LaPtPO (P4/nmm)
functional: r2SCAN
heat of formation: -2.1 eV per atom